Task: estimate the B3LYP-D4/C-PCM with no outer waters result for [Ca(C2H6O7P2)(H2O)5] in aqueous solution (capped trigonal prismatic, singlet, ligand bound by 2 phosphoryl O, protonated at alcohol O and phosphoryl O ×2; ligand, in any protonation state: 1-hydroxyethane-1,1-diphosphonate).
Answer: shortest bond length from Ca to the ligand's phosphoryl O 2.303 Å, longest bond length from Ca to the ligand's phosphoryl O 2.372 Å, r_min(Ca–O_water) 2.411 Å and d_max(Ca–OH2) 2.510 Å